compound  space group  method  calculated bandgap [eV]
RuGaO4  P21/c  PBEsol+DMFT  0.43
Ca2Pt2Hg  Immm  HSE  0.00